Computed values

We ran r2SCAN+U on yttrium nickelate (YNiO₃) in #12 and found that its heat of formation is -2.5 eV per atom. We ran r2SCAN, of the electrons alone, at long wavelengths on lithium tetrasilicate (Li₂Si₄O₉) in #3 and found that its birefringence is 0.030 and its refractive index (RI) is 1.457. We ran HSE06, on the structure from r2SCAN on Zn₂(HPO₃)₂·5H₂O in #2 and found that its ε∞ (HSE06) is 2.28. We ran r2SCAN on Y₂HgGe₂ in #127 and found that its D_calc is 7.76 g/cm³, its energy relative to the most stable decomposition products is 8 meV atom⁻¹, its cohesion energy is 4.07 eV per atom and its density of states at the Fermi level is 0.36 per eV per atom. When Er3Tl in Pm-3m is calculated with r2SCAN, the D_calc is 10.73 g/cm³, the energy relative to the most stable decomposition products is 53 meV atom⁻¹ and the density of states at the Fermi level is 0.71 per eV per atom. We ran r2SCAN+D4 on WMoO6 in P21/m and found that its heat of formation is -2.1 eV per atom. When AgSb₆PTe₂ in #166 is calculated with r2SCAN, for the best-conducting or the mean polarisation, the lowest plasmon excitation energy (polarization-averaged or polarized along the best-conducting direction) is 16.75 eV. When LaIrSi₃ in #107 is calculated with LDA, the D_calc is 7.90 g/cm³ and the density of states at the Fermi level is 0.32 per eV per atom.